According to GGA-PBEsol, the (11-20) surface of SrIrZn2 (R-3m) (8.6 Å film) has an E_vac − E_F of 3.82 eV.